## orthorhombic Hf₂ZrNi₄Si₄ (Immm), under uniaxial strain of +1% in the [001] direction
DFT-HSE06 results
mean density of states in a window of roughly ±0.4 eV centred on E_F: 0.245 states/eV per atom
strain energy: 1.502 meV per atom
stress along the uniaxial loading direction (positive for tension): 3.191 GPa

## orthorhombic PtPd₂Al (Fmmm)
DFT-PBEsol results
mean density of states in a window of roughly ±0.4 eV centred on E_F: 0.589 states/eV per atom

## tetragonal Hf₄FeZn₃ (P4/mmm), antiferromagnetic order between adjacent (100) planes
DFT-r2SCAN results
mean density of states in a window of roughly ±0.4 eV centred on E_F: 0.539 states/eV per atom
highest spin magnetic moment among all atomic sites: 1.366 μ_B
E − E_FM (reference started ferromagnetic): 135.3 meV per Fe atom

## monoclinic HfSc₅Ru₈In₂ (P2/m)
DFT-r2SCAN results
mean density of states in a window of roughly ±0.4 eV centred on E_F: 0.753 states/eV per atom
isotropic shear modulus μ (Hill approximation): 74.12 GPa
Young's modulus (Voigt–Reuss–Hill average): 193.6 GPa
ν (Hill average): 0.306
speed of sound (longitudinal, polycrystalline): 5.388 km s⁻¹
polycrystalline shear wave velocity: 2.848 km s⁻¹